crystal  symmetry  theory  elastic stiffness constant C11 [GPa]  elastic stiffness constant C12 [GPa]  elastic stiffness constant C13 [GPa]  elastic stiffness constant C33 [GPa]  elastic stiffness constant C44 [GPa]  elastic stiffness constant C66 [GPa]
PtCu2  I41/amd  r²SCAN  236  187  172  248  96.7  96.7